Simulation summary

N12 run on tetragonal Fe3 Mn3 Ni1 Pt1 (space group P4mm) (remark: doubtful) finished: net spin moment = 0.72 Bohr magnetons per atom
HLE17 run on cubic Al4 Co1 Ni1 O8 (space group F-43m) (remark: not the ground state) finished: net spin moment = 0.36 Bohr magnetons per atom
DFT-HSE06 run on cubic In1 Ni1 Pt1 Ru1 (space group F-43m) finished: net spin moment = 0.62 Bohr magnetons per atom
DFT-PBEsol run on rhombohedral Ca1 Cu3 Ge3 O12 Si1 (space group R-3) finished: net spin moment = 0.15 Bohr magnetons per atom
DFT-PBEsol run on orthorhombic Fe3 Ni1 (space group Cmmm) finished: net spin moment = 1.89 Bohr magnetons per atom
DFT-HSE06 run on monoclinic O3 Rb1 Ru1 (space group P2_1/c), on the lattice of KRuO3 (remark: doubtful) finished: net spin moment = 0.20 Bohr magnetons per atom
DFT-PBEsol run on triclinic Mn6 Ni4 Pd1 Pt3 (space group P1) (remark: not the ground state) finished: net spin moment = 1.84 Bohr magnetons per atom
DFT (LDA) run on tetragonal Au1 Ni2 Pd9 (space group P4/mmm) finished: net spin moment = 0.25 Bohr magnetons per atom
DFT (LDA) run on rhombohedral Co1 Pd5 (space group R32), -3% biaxial strain in the (0001) plane, other dimensions held finished: net spin moment = 0.61 Bohr magnetons per atom
HSEsol run on Ba2FePbO6 (space group P4/mmm) finished: net spin moment = 0.39 Bohr magnetons per atom
DFT-HSE06 run on V2Pd2GeSi (space group Pmc21) finished: net spin moment = 0.78 Bohr magnetons per atom
DFT-PBEsol run on tetragonal Ag1 Cr1 Pt2 (space group P4/mmm) finished: net spin moment = 0.00 Bohr magnetons per atom